Calculated properties

- reactant complex (RC) of the protolysis HfI4(g) + CH3CH2OH(g) → Hf(CH3CH2O)I3(g) + HI(g), singlet: ωB97X-D3(BJ) Hf–I distance (bond broken in the reaction) 2.71 Å, Mayer bond order (MBO) of the Hf–I bond cleaved during the reaction 1.02, H–O distance (bond broken in the reaction) 0.97 Å, Mayer bond order (MBO) of the H–O bond cleaved during the reaction 0.92, r(Hf–O) for the bond made in the reaction 2.27 Å, Hf–O Mayer BO (bond made in the reaction) 0.36